With r2SCAN meta-GGA, we obtain for a neutral missing cadmium atom in RhCdF$_6$ (R$\bar{3}$, no. 148) (32-atom cell, from the pure elements) a formation energy of 5.73 eV.